- Sc₄Ru₃Fe [I4/mmm], (100) facet, 4.5 Å film: HSE06 hybrid DFT (remark: doubtful) electronic DOS in a window of about ±0.2 eV centered on the Fermi energy 0.484 states/eV per atom, spin polarization ratio near the Fermi energy -14.48 %
- Co5GeSi4 [P4/m]: HSE06 hybrid DFT electronic DOS in a window of about ±0.2 eV centered on the Fermi energy 0.323 states/eV per atom
- MoIr5 [C2/m], (010) surface, 3.8 Å film: HSE12+SOC electronic DOS in a window of about ±0.2 eV centered on the Fermi energy 0.856 states/eV per atom
- Mn₄FePtNi₄, (110) slab, about 9 Å thick (on the ordered crystal's own axes): r2SCAN meta-GGA electronic DOS in a window of about ±0.2 eV centered on the Fermi energy 0.358 states/eV per atom, spin polarization ratio near the Fermi energy -19.47 %, max. atomic spin moment ms 4.194 Bohr magnetons
- Y₈IrZn₂ [C2/m], (110) facet, 9.6 Å film: HSE12s electronic DOS in a window of about ±0.2 eV centered on the Fermi energy 0.924 states/eV per atom
- CaMg2Cu4 [I4/mmm]: r2SCAN meta-GGA electronic DOS in a window of about ±0.2 eV centered on the Fermi energy 0.325 states/eV per atom
- BaMgGa₃, (100) slab, about 14 Å thick, with Al for the outermost Ga: HISS electronic DOS in a window of about ±0.2 eV centered on the Fermi energy 0.381 states/eV per atom
- HfZrNbS₆ [P312], 2D form, 2 layers: optB86b-vdW electronic DOS in a window of about ±0.2 eV centered on the Fermi energy 0.502 states/eV per atom
- TaAl₆ [I4/mmm], (101) facet, 8.4 Å film: r2SCAN+SOC electronic DOS in a window of about ±0.2 eV centered on the Fermi energy 0.546 states/eV per atom
- Sn₂HgBi₂ [P-1], (001) facet, 23.0 Å film: DFT (PBEsol) (remark: doubtful) electronic DOS in a window of about ±0.2 eV centered on the Fermi energy 0.543 states/eV per atom
- Zr₂ZnAl, (010) slab, about 8 Å thick (on the ordered crystal's own axes), with Mg for the outermost Al: HSE06 hybrid DFT electronic DOS in a window of about ±0.2 eV centered on the Fermi energy 0.746 states/eV per atom
- Cr₄GeC₂As [P-6m2], (11-20) facet, 7.3 Å film: r2SCAN meta-GGA electronic DOS in a window of about ±0.2 eV centered on the Fermi energy 0.658 states/eV per atom, spin polarization ratio near the Fermi energy 30.17 %, max. atomic spin moment ms 2.485 Bohr magnetons